Computed values

formula  case  method  remark  areal density of contacts from the film's N to the electrode's Ni [per nm²]  shortest length of contacts from the film's N to the electrode's Ni [Å]  mean length of contacts from the film's N to the electrode's Ni [Å]  areal density of contacts from the film's Al to the electrode's Ni [per nm²]  shortest length of contacts from the film's Al to the electrode's Ni [Å]  mean length of contacts from the film's Al to the electrode's Ni [Å]
a shorted capacitor of wurtzite AlN (0001) between Ni(001) electrodes  8 cation planes thick, fcc Ni strained to fit the film, abrupt single-domain model, at the interface that the polarization points away from  r²SCAN+rVV10  not checked against measurements; the electrode is strained by up to 5.8%  18.0  1.93  2.10  18.0  2.57  2.68